DFT results

According to HSE06 + SOC, ZnSe0.5Te0.5/Zn0.5Cd0.5Se on InP(001) has a CBO (Zn<sub>0.5</sub>Cd<sub>0.5</sub>Se relative to ZnSe<sub>0.5</sub>Te<sub>0.5</sub>) of -0.734 eV, a VBO (ZnSe<sub>0.5</sub>Te<sub>0.5</sub> relative to Zn<sub>0.5</sub>Cd<sub>0.5</sub>Se) of 0.547 eV, a calculated band gap E<sub>g</sub> of ZnSe<sub>0.5</sub>Te<sub>0.5</sub> of 1.94 eV and a calculated band gap E<sub>g</sub> of Zn<sub>0.5</sub>Cd<sub>0.5</sub>Se of 1.75 eV.
At the r2SCAN+rVV10 with HSE06 band edges level, I4/m Hf5Te4(100) on Pmc21 AlInN2(100) [wurtzite (11-20)] (remark: this method failed a lab check: a barrier's change between two metals on one substrate) shows an E<sub>c</sub> − E<sub>F</sub> at the interface of 0.868 eV and an E<sub>F</sub> − E<sub>v</sub> at the interface of 1.65 eV.
At the r2SCAN+rVV10 with HSE06 band edges level, I41/amd TiO2(101) on Fm-3m Na2O(111) shows a VBO (TiO<sub>2</sub> relative to Na<sub>2</sub>O) of -1.73 eV and a CBO (TiO<sub>2</sub> relative to Na<sub>2</sub>O) of -1.73 eV.
According to r2SCAN+rVV10, WN(0001) (P-6m2) on Ag<sub>2</sub>BaS<sub>2</sub>(0001) (P-3m1), fit 2 has a shortest distance across the interface of 2.44 Å and an interface dipole potential of 1.43 eV.
At the r2SCAN+rVV10 level, Cu(100) (Fm-3m) on Cu<sub>2</sub>MgSiS<sub>4</sub>(010) (Pmn2<sub>1</sub>) (remark: this method failed a lab check: work of separation) shows an ideal work of separation of 1.15 J/m2.
According to r2SCAN+rVV10, Pt(100) (Fm-3m) on BaHfN<sub>2</sub>(001) (P4/nmm) has a shortest distance across the interface of 2.04 Å and an interface dipole potential of 4.65 eV.
At the DFT-r2SCAN level, Co2 Ga7 Mg3 in C2/c shows a work of adhesion W<sub>ad</sub> on Mg(0001) (r2SCAN) of 1.44 J/m2.
According to r2SCAN+rVV10 with HSE06 band edges, SrBi<sub>2</sub>Ta<sub>2</sub>O<sub>9</sub>(100) (Cmc2<sub>1</sub>)/MgAl<sub>2</sub>O<sub>4</sub>(100) (Fd-3m) has a VBO (SrBi<sub>2</sub>Ta<sub>2</sub>O<sub>9</sub> relative to MgAl<sub>2</sub>O<sub>4</sub>) of 0.111 eV and a CBO (SrBi<sub>2</sub>Ta<sub>2</sub>O<sub>9</sub> relative to MgAl<sub>2</sub>O<sub>4</sub>) of -3.42 eV.
According to HSE06 + SOC, Al0.0625Ga0.9375N/Al0.5625Ga0.4375N on GaN(0001) has a CBO (Al<sub>0.5625</sub>Ga<sub>0.4375</sub>N relative to Al<sub>0.0625</sub>Ga<sub>0.9375</sub>N) of 0.582 eV, a calculated band gap E<sub>g</sub> of Al<sub>0.0625</sub>Ga<sub>0.9375</sub>N of 3.35 eV and a calculated band gap E<sub>g</sub> of Al<sub>0.5625</sub>Ga<sub>0.4375</sub>N of 4.22 eV.
According to r2SCAN+rVV10, R-3c NaNO3(10-11) on P3221 SiO2(10-10) has a shortest distance across the interface of 1.73 Å.
At the DFT-r2SCAN level, the Pd<sub>2</sub>Si/Ge(110) metal-semiconductor junction shows an interfacial energy γ of 0.732 J/m2.
According to DFT-r2SCAN, the Ti<sub>2</sub>AlC/InAs(110) metal-semiconductor junction has an interfacial energy γ of -0.189 J/m2.
According to DFT-r2SCAN, SnZr on top of a-SiO<sub>2</sub> (remark: a learned potential made the glass) has an eWF of 4.21 eV, a work function of the separated electrode of 4.20 eV and an unrelaxed work of separation of 0.455 J/m2.
At the r2SCAN+rVV10 with HSE06 band edges level, the Cr(110)/Sc<sub>2</sub>Si<sub>2</sub>O<sub>7</sub>(110) interface shows an E<sub>c</sub> − E<sub>F</sub> at the interface of 1.45 eV.
According to r2SCAN+rVV10 with HSE06 band edges, BaCu<sub>2</sub>O<sub>2</sub>(101) (I4<sub>1</sub>/amd)/Ba<sub>2</sub>ZnO<sub>3</sub>(001) (C2/c) has a VBO (BaCu<sub>2</sub>O<sub>2</sub> relative to Ba<sub>2</sub>ZnO<sub>3</sub>) of 1.00 eV and a CBO (BaCu<sub>2</sub>O<sub>2</sub> relative to Ba<sub>2</sub>ZnO<sub>3</sub>) of -0.885 eV.
According to r2SCAN+rVV10 with HSE06 band edges, Cu<sub>2</sub>ZnSnSe<sub>4</sub>(100) (I-4)/Si(110) (Fd-3m) has a VBO (Cu<sub>2</sub>ZnSnSe<sub>4</sub> relative to Si) of -0.0160 eV and a CBO (Cu<sub>2</sub>ZnSnSe<sub>4</sub> relative to Si) of -0.369 eV.
At the r2SCAN+rVV10 level, the In(101)/TaN-terminated Ta<sub>2</sub>N(10−11) interface shows an ideal work of separation of 1.74 J/m2, an interfacial work of adhesion (bounded above by 2γ of the metal) of 1.03 J/m2, a contact angle θ of 0 ° and an interlayer distance at the interface of 2.08 Å.
According to r2SCAN+rVV10, InP(110) (F-43m) on Ba<sub>2</sub>ZnO<sub>3</sub>(001) (C2/c), fit 3 has an ideal work of separation of 1.19 J/m2, a shortest distance across the interface of 2.11 Å and an interface dipole potential of 1.87 eV.
At the DFT-r2SCAN level, Tl<sub>3</sub>Sn on top of a-Al<sub>2</sub>O<sub>3</sub> (remark: a learned potential made the glass) shows a work function of the separated electrode of 3.56 eV and an unrelaxed work of separation of 0.320 J/m2.
According to r2SCAN+rVV10 with HSE06 band edges, FeAs<sub>2</sub>(010) (Pnnm)/LaYO<sub>3</sub>(110) (Pnma), fit 2 has a VBO (FeAs<sub>2</sub> relative to LaYO<sub>3</sub>) of 2.83 eV and a CBO (FeAs<sub>2</sub> relative to LaYO<sub>3</sub>) of -2.20 eV.
At the r2SCAN+rVV10 level, TaSb<sub>2</sub>(001) (C2/m) on NiGe(011) (Pnma) shows an ideal work of separation of 2.64 J/m2, a shortest distance across the interface of 2.54 Å and an interfacial contact potential of -1.08 eV.
According to r2SCAN+rVV10, TiRe(110) (Pm-3m) on BaPdS<sub>2</sub>(110) (Cmcm) (remark: this method failed a lab check: work of separation) has an ideal work of separation of 2.82 J/m2.
According to r2SCAN+rVV10 with HSE06 band edges, P-3m1 HfS2(0001) on Pm-3m TlCl(110) has a VBO (HfS<sub>2</sub> relative to TlCl) of -0.759 eV and a CBO (HfS<sub>2</sub> relative to TlCl) of -1.18 eV.
According to HSE06 with r2SCAN's spin-orbit shift, the PtSTe/PtSe<sub>2</sub> vdW heterojunction has a calculated band gap E<sub>g</sub> of PtSe<sub>2</sub> of 1.74 eV and a calculated band gap E<sub>g</sub> of PtSTe of 1.23 eV.